DFT results

According to r2SCAN meta-GGA, tetragonal calcium nickel silicide CaNi9Si2 [I41/amd] has an ε_2^inter(0.5 eV) of 80, an ε_2^inter(0.75 eV) of 59, an ε_2^inter(1 eV) of 48, an ε_2^inter(1.25 eV) of 36, an ε_2^inter(1.5 eV) of 31 and an ε_2^inter(2 eV) of 23.
According to r2SCAN meta-GGA, KAuP2 [C2/c] has a VB1–VB2 splitting of 0.74 eV.